Simulation summary

YHfAl in P4/nmm by DFT (PBEsol) => enthalpy of formation -0.23 eV/atom
Mg3Zn3S4Se2 in P3m1 by DFT (PBEsol) => low-frequency dielectric constant 8.3
Ti4CN3 in P2/m by DFT (PBEsol) => enthalpy of formation -1.54 eV/atom
Cs2Te5 in C2/m by PET-OMat-S (machine-learned potential) => enthalpy of formation -0.59 eV/atom
PuCl3 in P63/m, +1.5% isotropic strain within the (0001) plane by SOGGA (remark: doubtful) => DOS near EF (about ±0.2 eV) 2.262 states/eV per atom, spin polarization near EF 100 %
HfSnGe2O8 in Pmmm by DFT (r2SCAN) => a-axis lattice constant 3.045 angstrom, lattice constant b 6.465 angstrom, unit-cell edge length c 6.594 angstrom, volumetric mass density 7.298 g cm⁻³, average nearest-neighbor distance ⟨dNN⟩ 1.926 angstrom
Ti2Pd3 in C2/m by SG4 => DOS near EF (about ±0.2 eV) 1.029 states/eV per atom
Ta2AlC in R3m by AM05 => DOS near EF (about ±0.2 eV) 0.334 states/eV per atom, mean Fermi speed 5.642 10⁵ m/s